Simulation summary

Task: estimate the r2SCAN+rVV10 result for Ru2Pd3Sb5 in P21/c.
Answer: formation enthalpy -0.32 eV per atom

Q: What does DFT (r2SCAN) give for K3OsNb2O6(BO3)2 in Ima2?
A: The theoretical density is 4.55 g/cc, the decomposition energy (negative if stable) is 16 meV per atom and the energy of cohesion is 5.91 eV per atom.